Calculated properties

According to DFT-r2SCAN, Ga1 O6 Rh1 Zn3 (No. 160) has a mean phonon Γ/ω (r2SCAN, 300 K) of 1.0 %, a phonon mean free path at 50% cumulative lattice thermal conductivity at 300 K (BTE, r2SCAN) of 69.1 nm and an isotope-pure κph at T = 300 K, averaged over directions (BTE, r2SCAN) of 30.44 W/m·K. At the Boltzmann equation in r²SCAN level, Tl2Te3 (C2/c) (temperature: 300) shows a mean phonon Γ/ω (r2SCAN, 300 K) of 17.5 %. At the Boltzmann equation in r²SCAN level, Ba3 Cu8 La1 P15 (No. 15) (temperature: 300) shows a mean phonon Γ/ω (r2SCAN, 300 K) of 1.4 % and a proportion of the phonon thermal conductivity due to interband tunnelling at 300 K in r2SCAN of 6 %.